DFT results

According to r²SCAN+rVV10, a sheet of WMoSe2Te2 [Pmn21] (2 layers) (remark: doubtful) has a work function of 4.65 eV.